Calculated properties

We ran harmonic transition-state theory on RPBE//rev-vdW-DF2 on the Ru(acac)2(CO)2* → Ru(CH3C(O)CHC(CH2)O)(acac)(CO)2* + H* step on ruthenium (0001) bearing 7.5 adsorbed O atoms per nm² (1.59 nm² cell, acac: acetylacetonate) (remark: any barrier to entering the layer is left out; may be too fast, as any rise to the separated fragments isn't counted) and found that its decadic logarithm of the reactive sticking coefficient at 300 °C in the absence of blocking by the layer is -25.3.
We ran harmonic transition-state theory on optB88-vdW//rev-vdW-DF2 on (CH3)2NNH2* → CH3N(CH2)NH2* + H* on Rh(111) precovered with 3.0 CH2CHCH2/nm² (A = 1.01 nm²) (remark: the same calculation in rev-vdW-DF2 missed its lab check on clean surfaces' barriers; the barrier may be too high, as the path starts above the reactants' lowest state; the layer rearranges into a higher form than its reference, and a lower one may exist; any barrier to entering the layer is left out; may be too fast, as any rise to the separated fragments isn't counted) and found that its decadic logarithm of the reactive sticking coefficient at 300 °C in the absence of blocking by the layer is -5.2.
When the reaction MoCl5* → MoCl4* + Cl* on Mo(321) precovered with 5.4 Si per nm² (1.11 nm² cell) is calculated with harmonic transition-state theory on RPBE//rev-vdW-DF2 (remark: may be too fast, as any rise to the separated fragments isn't counted), the log10 of the reactive uptake coefficient per gas-surface collision at T = 300 °C is 0.0.
When the reaction Cu(hfac)(cod)* → Cu(hfac)* + cod* on Al-terminated θ-CuAl2(001) precovered with 1.6 hfac per nm² (1.83 nm² cell, cod: 1,5-cyclooctadiene, hfac: hexafluoroacetylacetonate) is calculated with harmonic transition-state theory on rev-vdW-DF2 (remark: this method missed its lab check on clean surfaces' barriers; the barrier may be far too high, as the path may not begin at the reactant's lowest pose; the surface itself rearranges; the layer rearranges into a higher form than its reference, and a lower one may exist; may be too fast, as any rise to the separated fragments isn't counted; further bonds break past the saddle), the decadic logarithm of the reactive sticking coefficient at 300 °C in the absence of blocking by the layer is 0.0.
When the reaction HCl* → Cl* + H* on Ni-terminated δ-Ni2Si(100) (axes b < a < c) precovered with 3.8 SiCl per nm² (A = 1.05 nm²) is calculated with harmonic transition-state theory on RPBE//rev-vdW-DF2 (remark: any barrier to entering the layer is left out), the decadic logarithm of the reactive sticking coefficient at 300 °C in the absence of blocking by the layer is -2.0.
We ran harmonic transition-state theory on rev-vdW-DF2 on the reaction HCOOH* → HCOO* + H* on Ir(111) precovered with 3.1 acac per nm² (1.61 nm² cell, acac: acetylacetonate) (remark: this method missed its lab check on clean surfaces' barriers; the layer has a lower arrangement that the search missed; counts from the reactant's rearranged layer; the top may be too high, as its layer is in a higher form than the reactant's; the search may have missed a lower arrangement of the layer; any barrier to entering the layer is left out) and found that its decadic logarithm of the reactive sticking coefficient at 300 °C in the absence of blocking by the layer is -4.8.
When the reaction Ni(CH2CHCH2)(Cp)* → Ni(CH2CHCH)(Cp)* + H* on Al/Ni-terminated NiAl(110) precovered with 3.0 (Cp) per nm² (A = 1.64 nm²) is calculated with harmonic transition-state theory on RPBE//rev-vdW-DF2 (remark: the barrier may be too high, as the path starts above the reactants' lowest state; may be too fast, as any rise to the separated fragments isn't counted), the decadic logarithm of the reactive sticking coefficient at 300 °C in the absence of blocking by the layer is -29.2.
When WOF4* → WF4* + O* on Si-terminated tetragonal WSi2(112) with 14.5 preadsorbed Si atoms/nm² (A = 1.24 nm²) is calculated with harmonic transition-state theory on rev-vdW-DF2 (remark: this method missed its lab check on clean surfaces' barriers; the search may have missed a lower arrangement of the layer; only an estimate, as no saddle converged; may be too fast, as any rise to the separated fragments isn't counted), the log10 of the reactive uptake coefficient per gas-surface collision at T = 300 °C is -2.8.
We ran harmonic transition-state theory on r2SCAN+rVV10//rev-vdW-DF2 on the reaction AlH3(N(CH3)3)* → AlH2(N(CH3)3)* + H* on Al/Sc-terminated Al3Sc(111) precovered with 2.5 (MeCp) per nm² (A = 2.03 nm²) (remark: the same calculation in rev-vdW-DF2 missed its lab check on clean surfaces' barriers; the surface itself rearranges; may include a further rebuilding of the surface; may be too fast, as any rise to the separated fragments isn't counted) and found that its decadic logarithm of the reactive sticking coefficient at 300 °C in the absence of blocking by the layer is 0.0.
We ran harmonic transition-state theory on RPBE//rev-vdW-DF2 on the reaction Si3H8* → SiH3SiHSiH3* + H* on Si-terminated PtSi(011) (axes b < a < c) precovered with 4.4 PF3 per nm² (A = 1.58 nm²) (remark: the layer has a lower arrangement that the search missed; the search may have missed a lower arrangement of the layer; may be too fast, as any rise to the separated fragments isn't counted) and found that its decadic logarithm of the reactive sticking coefficient at 300 °C in the absence of blocking by the layer is -17.5.
When the splitting of surface-bound SiH3CH3 into adsorbed SiH2CH3 and one hydrogen adatom on the silicon-terminated (10-12) face of TaSi2 precovered with 7.9 bromine atoms per square nanometer (A = 1.53 nm²) is calculated with harmonic transition-state theory on rev-vdW-DF2 (remark: this method missed its lab check on clean surfaces' barriers; the layer has a lower arrangement that the search missed; the surface itself rearranges; the layer rearranges into a higher form than its reference, and a lower one may exist; may include a further rebuilding of the surface; only an estimate, as no saddle converged), the decadic logarithm of the reactive sticking coefficient at 300 °C in the absence of blocking by the layer is -11.8.
We ran harmonic transition-state theory on rev-vdW-DF2 on the reaction SiH2Cl2* → SiHCl2* + H* on Ni/Si-terminated NiSi(111) precovered with 1.9 Me-amd per nm² (1.54 nm² cell, Me-amd: N,N'-dimethylacetamidinate) (remark: this method missed its lab check on clean surfaces' barriers; the barrier may be too high, as the path starts above the reactants' lowest state; the layer rearranges into a higher form than its reference, and a lower one may exist; the search may have missed a lower arrangement of the layer; the saddle is mainly another motion than the bond's breaking) and found that its decadic logarithm of the reactive sticking coefficient at 300 °C in the absence of blocking by the layer is -2.8.